First-principles data

Formula; Space group; System; Theory; Remark; Result
MoSSe; P-6m2; +0.8% equibiaxial strain in (0001); PBE+D3(BJ); -; relative change in the (0001) interplanar spacing -0.288 %
NiCoMn₂; Fm-3m; P = 6 GPa; DFT (PBEsol); -; "cell parameter a 5.656 angstrom; density ρ 8.352 g/cm^3; mean distance to the closest neighbouring atom 2.449 angstrom; mean distance between the manganese site and the 8 closest atoms 2.449 angstrom"
Hg₂Mg₂STe₃; Pmm2; -; HSE06@PBE; -; calculated smallest direct gap 1.143 eV
Ga3Al2N5; I-4m2; -; PET-OMat-S (machine-learned potential); -; atomic volume 11 Å³ per atom
WHfO₅; C2; -; DFT (PBEsol); -; atomic volume 12 Å³ per atom
MoSeTe; P63mc; at 4 GPa; rev-vdW-DF2; without LO-TO splitting; highest phonon wavenumber at q = 0 (without LO–TO splitting) 323 cm^-1
Ni2InSn; P4mm; at 4 GPa; DFT (PBEsol); -; "N(E) within ~0.2 eV of EF 0.382 states/eV per atom; mean Fermi speed 5.997 10⁵ m/s"
NbW2ReS8; Pmm2; -; rev-vdW-DF2; -; heat of formation -1.0 eV atom⁻¹
LiSbS₃; R3c; -; DFT (r2SCAN); doubtful: it includes the strain energy of another functional's geometry; heat of formation -0.5 eV atom⁻¹
MnFePtNi; Pmmm; -1.5% biaxial strain in the (010) plane; DFT (PBEsol); not the ground state; "cell parameter a 3.566 angstrom; b-axis length 3.685 angstrom; lattice parameter c 3.621 angstrom; density ρ 12.72 g/cm^3; mean distance to the closest neighbouring atom 2.541 angstrom; shortest bond length from Pt to its first coordination sphere 2.541 angstrom"
GeSnS3Se; P3m1; -4.5% biaxial strain in the (0001) plane, other dimensions held; hybrid DFT (HSE06); doubtful: so small a gap may close between the k-points; calculated bandgap 0.1 eV
TiZrCa₂O₄S₂; I4mm; -; DFT (LDA); -; atomic volume 16 Å³ per atom